DFT results

| crystal | symmetry | case | method | net magnetic moment [μB/atom] |
|---|---|---|---|---|
| CrNi$_3$Te$_4$ | R3m | 120° spiral magnetic order | DFT-PBEsol | 0.00 |
| C$_{16}$H$_{28}$CuN$_2$O$_2$ | C2/c | -2.25% isotropic strain within the (100) plane | r2SCAN+D4 | 0.02 |
| Rb$_2$MnFeC$_6$N$_6$ | Fm$\bar{3}$m | uniaxial strain ∥ [111]: +1% | AM05 | 0.06 |
| LuFe2CoC | P4/mmm | on the lattice of ScFe2CoC | r2SCAN+rVV10 | 0.91 |